HSE06 hybrid DFT gives HgNi (Pm-3m) (-2.25% biaxial strain in the (001) plane, other dimensions held) (remark: without LO-TO splitting) a maximum zone-center phonon frequency (no LO-TO splitting) of 203 cm^-1.
GGA-PBEsol gives VW intermetallic (Fd-3m, #227) (biaxially strained by +1.5% in the (111) plane, cell otherwise fixed) (remark: without LO-TO splitting) a maximum zone-center phonon frequency (no LO-TO splitting) of 278 cm^-1.
GGA-PBEsol predicts that cesium rubidium scandium fluoride (Cs2RbScF6) (Fm-3m, #225) (remark: without LO-TO splitting) has a maximum zone-center phonon frequency (no LO-TO splitting) of 506 cm^-1.
SOGGA gives YLaRbKTe4 (P2/m, #10) (biaxially strained by +1.6% in the (001) plane, cell otherwise fixed) (remark: without LO-TO splitting) a maximum zone-center phonon frequency (no LO-TO splitting) of 159 cm^-1.
r²SCAN+D3(BJ) predicts that Bi4Sb2S3 (P-3m1) (remark: without LO-TO splitting) has a maximum zone-center phonon frequency (no LO-TO splitting) of 224 cm^-1.
GGA-PBEsol gives Ti2WNi intermetallic (Fm-3m, #225) (remark: without LO-TO splitting) a maximum zone-center phonon frequency (no LO-TO splitting) of 279 cm^-1.
r2SCAN meta-GGA predicts that LiSb3O4Br2 (Amm2) (on the lattice of LiSb3O4Cl2) (remark: without LO-TO splitting) has a maximum zone-center phonon frequency (no LO-TO splitting) of 577 cm^-1.
GGA-PBEsol predicts that RhCu4Al5 intermetallic (P4/mmm, #123) (remark: without LO-TO splitting) has a maximum zone-center phonon frequency (no LO-TO splitting) of 367 cm^-1.
r2SCAN meta-GGA predicts that ordered Mg0.6Hg0.4Se (I-4m2, #119) (remark: without LO-TO splitting) has a maximum zone-center phonon frequency (no LO-TO splitting) of 316 cm^-1.
HSE06 hybrid DFT gives ThTeF2 (Pmmn) (remark: without LO-TO splitting) a maximum zone-center phonon frequency (no LO-TO splitting) of 384 cm^-1.
PET-OMAD-S (machine-learned potential) gives Ba2CN2I2 (C2/m, #12) (remark: without LO-TO splitting) a maximum zone-center phonon frequency (no LO-TO splitting) of 1941 cm^-1.
r2SCAN meta-GGA predicts that Ba2TeCl2 (P-3m1, #164) (remark: without LO-TO splitting) has a maximum zone-center phonon frequency (no LO-TO splitting) of 159 cm^-1.
MACE-MPA-0 (machine-learned potential) gives LiNi2Au9 intermetallic (P-3m1, #164) (using the LiPd2Au9 cell parameters) (remark: without LO-TO splitting) a maximum zone-center phonon frequency (no LO-TO splitting) of 236 cm^-1.
GGA-PBEsol gives lithium titanium nitride (Li2TiN2) (P-3m1, #164) (uniaxial strain ∥ [1-100]: +2.4%, transverse dimensions constant) (remark: without LO-TO splitting) a maximum zone-center phonon frequency (no LO-TO splitting) of 672 cm^-1.
MACE-MPA-0 (machine-learned potential) predicts that sodium tantalum bismuth oxide (Na2TaBiO6) (Fm-3m, #225) (remark: without LO-TO splitting) has a maximum zone-center phonon frequency (no LO-TO splitting) of 826 cm^-1.
HISS predicts that strontium manganese antimonide (SrMn2Sb2) (P-3m1, #164) (remark: not the ground state; doubtful: it relaxed to a cell whose proportions differ from the given one's by over 8%; without LO-TO splitting) has a maximum zone-center phonon frequency (no LO-TO splitting) of 179 cm^-1.